Ag1 In1 Sn1(010) (Cm) (4.3 Å slab) was studied in DFT (PBEsol) (remark: doubtful: it includes the strain energy of another functional's geometry), where its E_surf equals 0.71 J/m^2.